According to LDA, polar orthorhombic Hf0.5Zr0.5O2 (space group Pca2_1) with 3.12% of the cations replaced by Sc and 3.12% by P (fully relaxed, one Hf15Zr15ScPO64 SQS, uniform shift-across (SA) switching path through Pbcm, O passing through the cation planes) (remark: the same calculation in r2SCAN+rVV10 missed its lab check; real films switch at far lower fields) has an intrinsic coercive field for forward switching, from the steepest slope of the energy path of 32.5 MV/cm and an intrinsic coercive field from the maximum slope of the switching path, backward of 33.3 MV/cm.

At the r²SCAN level, Y-substituted polar orthorhombic HfO2 with Y on 12.5% of cation sites and 3.12% of the O sites vacant to compensate it ((001) thin film, in-plane biaxial strain 0%, one Hf28Y4O62 quasirandom supercell, homogeneous ferroelectric switching with the path passing through the tetragonal polymorph) (remark: the same calculation in r2SCAN+rVV10 missed its lab check; the tetragonal structure is distorted; real films switch at far lower fields) shows an intrinsic coercive field for forward switching, from the steepest slope of the energy path of 10.8 MV/cm and an intrinsic coercive field from the maximum slope of the switching path, backward of 9.7 MV/cm.

According to r²SCAN, wurtzite GaN with Li on 12.5% of the cation sites and Si on 25% of the cation sites (stress-free, one quasi-random Ga30Si12Li6N48 cell, uniform polarization reversal through the layered hexagonal structure) (remark: the same calculation in r2SCAN+rVV10 missed its lab check; real films switch at far lower fields) has an intrinsic coercive field for forward switching, from the steepest slope of the energy path of 45.7 MV/cm and an intrinsic coercive field from the maximum slope of the switching path, backward of 52.6 MV/cm.

At the r2SCAN+rVV10 level, the polar Pca2₁ phase of ZrO2 with 3.12 cat.% La and Cl on 1.56% of anion sites (no applied stress, one quasirandom Zr31LaO63Cl supercell, single-domain homogeneous reversal by way of the T phase (P4_2/nmc)) (remark: this method missed its lab check; real films switch at far lower fields) shows an intrinsic coercive field for forward switching, from the steepest slope of the energy path of 11.6 MV/cm and an intrinsic coercive field from the maximum slope of the switching path, backward of 10.8 MV/cm.

According to GGA-PBEsol, wurtzite AlN with Zn on 8.33% of the cation sites and Zr on 8.33% of the cation sites ((0001) film at 0% biaxial strain, one quasi-random Al40Zn4Zr4N48 cell, uniform polarization reversal through the layered hexagonal structure) (remark: the same calculation in r2SCAN+rVV10 missed its lab check; real films switch at far lower fields) has an intrinsic coercive field for forward switching, from the steepest slope of the energy path of 27.9 MV/cm and an intrinsic coercive field from the maximum slope of the switching path, backward of 28.1 MV/cm.

At the GGA-PBEsol level, polar orthorhombic (Pca21) Hf0.5Zr0.5O2 with Al on 3.12% of the cation sites, Sc on 3.12% of the cation sites and compensating vacancies on 1.56% of the O sites (stress-free, one quasi-random Hf15Zr15AlScO63 cell, uniform polarization reversal with the polar and spacer layers swapping roles) (remark: the same calculation in r2SCAN+rVV10 missed its lab check; another path to the same state is lower; real films switch at far lower fields) shows an intrinsic coercive field for forward switching, from the steepest slope of the energy path of 15.4 MV/cm and an intrinsic coercive field from the maximum slope of the switching path, backward of 11.3 MV/cm.

According to GGA-PBEsol, wurtzite-type AlN containing O at 6.25% of anion sites and charge-balancing cation vacancies at 2.08% of cation sites ((0001) film at -3% biaxial strain, Al47N45O3 cell, uniform polarization reversal through the layered hexagonal structure) (remark: the same calculation in r2SCAN+rVV10 missed its lab check; real films switch at far lower fields) has an intrinsic coercive field for forward switching, from the steepest slope of the energy path of 48.4 MV/cm and an intrinsic coercive field from the maximum slope of the switching path, backward of 48.4 MV/cm.

According to r2SCAN+rVV10, Li-Zr co-doped wurtzite GaN with 12.5% Li and 25% Zr on the cation sites (unstressed, one Ga30Zr12Li6N48 SQS, uniform polarity inversion across the flat-layer hexagonal state) (remark: this method missed its lab check; real films switch at far lower fields) has an intrinsic coercive field for forward switching, from the steepest slope of the energy path of 14.0 MV/cm and an intrinsic coercive field from the maximum slope of the switching path, backward of 15.4 MV/cm.